Calculated properties

Within r2SCAN+rVV10, C$_{30}$H$_{20}$Cl$_{2}$ [P$\bar{1}$] is found to have an energy above hull of 180 meV/atom, a cohesive energy of 5.38 eV/atom and a density of 1.43 g/cm³.
Ag$_{3}$Ga$_{8}$ [Pm$\bar{3}$m] was studied in r²SCAN, where its mean Bader charge (Ag) equals -0.47 e and its mean Bader charge (Ga) equals 0.18 e.
LaCoRuGa$_{2}$ [I$\bar{4}$m2] was studied in r²SCAN, where its colour CIELAB (L*) equals 76, its colour CIELAB (a*) equals 2, its colour CIELAB (b*) equals 4 and its colour CIELAB (C*) equals 4.
Ra$_{2}$YNbO$_{6}$ [Fm$\bar{3}$m] was studied in r²SCAN, where its distance to the next valence band equals 0.00 eV.
Within r2SCAN+U, CoFe(PO$_{4}$)$_{2}$ [P2$_{1}$/m] is found to have a computed band gap of 1.58 eV.
Ag$_{2}$BiInS$_{4}$ [Pmn2$_{1}$] was studied in r2SCAN+rVV10, where its electrons per atom (filled shells, Ag 4d) equals 9.8, its band centre from the valence band top (filled shells, Ag 4d) equals -2.92 eV, its electrons per atom (filled shells, Bi 6s) equals 1.9, its band centre from the valence band top (filled shells, Bi 6s) equals -10.45 eV, its electrons per atom (filled shells, Bi 6p) equals 2.2 and its electrons per atom (filled shells, In 5s) equals 0.9.
Within r²SCAN, La$_{5}$Rh$_{2}$In [I4/mcm] is found to have a magnetic moment of 0.16 μB/atom.
LaIrGe$_{2}$ [Immm] was studied in r²SCAN, where its electrons per atom (filled shells, La 5d) equals 2.2, its band centre from the Fermi level (filled shells, La 5d) equals -2.79 eV, its electrons per atom (filled shells, La 4f) equals 0.2, its band centre from the Fermi level (filled shells, La 4f) equals -1.87 eV, its electrons per atom (filled shells, Ir 5d) equals 8.0 and its band centre from the Fermi level (filled shells, Ir 5d) equals -2.79 eV.
Within r²SCAN, Fe2RhAu [I4/mmm] is found to have a sizes of spin moments (with spin-orbit coupling, Fe) of 3.25 μB, a sizes of spin moments (with spin-orbit coupling, Rh) of 0.83 μB and a net spin moment (with spin-orbit coupling) of 7.18 μB per formula unit.
Within r2SCAN+rVV10, C15H18N2 [P-1] is found to have an elastic constant (C44) of 9.5 GPa, an elastic constant (C55) of 4.9 GPa, an elastic constant (C66) of 2.1 GPa, an elastic constant (C14) of -0.5 GPa, an elastic constant (C15) of -3.3 GPa and an elastic constant (C16) of -1.9 GPa.
Within r²SCAN, CsK$_{2}$ScF$_{6}$ [P2$_{1}$/c] is found to have a quadrupole coupling size (K) of 2.70 MHz, a highest NQR line (K) of 1.48 MHz, a field gradient Vzz (Sc) of -1.25 ×10²¹ V/m², a field gradient's asymmetry (Sc) of 0.55, a quadrupole coupling size (Sc) of 6.64 MHz and a highest NQR line (Sc) of 1.38 MHz.
Within r²SCAN, MgZnIn [F-43m] is found to have an elastic constant (C11) of 89.1 GPa, an elastic constant (C12) of 36.2 GPa and an elastic constant (C44) of 33.7 GPa.